LaY2In6 (No. 191) by DFT (PBEsol) (remark: without LO-TO splitting) => highest Γ-point phonon frequency 185 cm⁻¹
Pt2Ni5 (C2/m), (100) surface, 4.0 Å film by DFT (PBEsol) => magnetization M 0.72 μB/atom